- ReCuO4 in Fd-3m: hybrid DFT (HSE06) calculated E_g 3.0 eV
- RbTa2S4 in Pmmn: DFT (r2SCAN) calculated E_g 0.0 eV
- Sr9Lu3ScGa2O18 in P-3c1: hybrid DFT (HSE06) calculated E_g 5.0 eV
- HfLa2Te4Se in Pnma: hybrid DFT (HSE06) calculated E_g 1.0 eV
- Hf3UC4 in Cmmm: DFT (r2SCAN) calculated E_g 0.0 eV
- BeZn3S4 in R3m: hybrid DFT (HSE06) calculated E_g 3.8 eV
- Na2BiSbO6 in P21/c: hybrid DFT (HSE06) calculated E_g 2.0 eV
- Ga2Ca3As2S2 in R-3m: hybrid DFT (HSE06) calculated E_g 1.4 eV
- FeBaSi3O9 in Ama2: r²SCAN+U calculated E_g 0.5 eV
- Al3GaTe5 in R32: hybrid DFT (HSE06) calculated E_g 1.6 eV
- Fe8CuBa7As16O44 in Amm2: r²SCAN+U calculated E_g 1.2 eV
- SiC in R-3m: hybrid DFT (HSE06) calculated E_g 2.5 eV [lab value: SiC (4H, P63mc): band gap 3.23 eV (approximate)]
- Ta4HgTe2 in I4/mmm: DFT (r2SCAN) calculated E_g 0.0 eV
- Al2CaSiO6 in P2_1/c: hybrid DFT (HSE06) calculated E_g 6.8 eV
- In3Dy4TlSe8 in P-6m2: hybrid DFT (HSE06) (remark: 4f levels left out) calculated E_g 1.2 eV
- Zr3Y4O12 in P-1: hybrid DFT (HSE06) calculated E_g 5.8 eV
- FeBiSr2Sb2O12 in P312: hybrid DFT (HSE06) calculated E_g 2.6 eV
- Sn8AlPd39Sc7Si in Imm2: DFT (r2SCAN) calculated E_g 0.0 eV
- Sm2CdPdO6 in P21/c: hybrid DFT (HSE06) (remark: 4f levels left out) calculated E_g 3.0 eV
- La4TlNa3Se8 in R-3m: QSGW calculated E_g 2.7 eV
- HgAgLiGeSe4 in I-4: HSE06 with spin-orbit coupling calculated E_g 1.2 eV
- Ba4Fe6O16Se in I-43m: r²SCAN+rVV10 calculated E_g 2.6 eV
- Ca4Ni3O10 in Pbca: hybrid DFT (HSE06) calculated E_g 0.7 eV
- MgHg2Cd2Te5 in I-4m2: hybrid DFT (HSE06) calculated E_g 1.1 eV
- Pd2Rb2S3 in Fmmm: G0W0 with spin-orbit coupling calculated E_g 2.2 eV
- VTaO5 in P4/n: GW (G₀W₀@r²SCAN) calculated E_g 3.7 eV
- Ag2CdSnPo4 in I-42m: r²SCAN+rVV10 calculated E_g 0.0 eV
- La12AuNb3O28 in Pm: hybrid DFT (HSE06) calculated E_g 2.7 eV
- Bi6O8Te in R-3: DD-RSH-CAM with spin-orbit coupling calculated E_g 2.6 eV
- SbP4O12 in P-1: hybrid DFT (HSE06) calculated E_g 3.4 eV
- TaLa2NaRb4O8 in Cmce: r²SCAN+rVV10 calculated E_g 3.3 eV
- La2O in P4/mmm: DFT (r2SCAN) calculated E_g 0.0 eV